{"compound": "a-Al2O3 surface at a coverage of 7.2 OH/nm²", "system": "band of the bend of OH bonded to Al and Hf (one mode per cell) at the reacting site after the step O-H* + HfCl4 → O-HfCl3* + HCl, 1.1 nm² cell", "method": "r²SCAN+rVV10", "remark": "one small patch, and a learned potential made the glass; other bonds also changed, which the equation doesn't show; the product may have lower forms", "share of the named motion in the band [%]": 75}
{"compound": "α-cristobalite SiO2(101) with 4.9 single silanols per nm²", "system": "band of the rock of CH2 bonded to two C (mixed with the skeletal bend at Ir bonded to four C and two O; Ir-C stretch of CH bonded to two C and Ir; the 5th highest in wavenumber of 5 such; one mode per cell) at the reacting site after the step O-H* + Ir(EtCp)(cod) → O-Ir(cod)* + EtCpH (cod = 1,5-cyclooctadiene), 1.6 nm² cell", "method": "r²SCAN+rVV10", "remark": "the product may have lower forms; less sure, as it couples to atoms that were held", "share of the named motion in the band [%]": 31}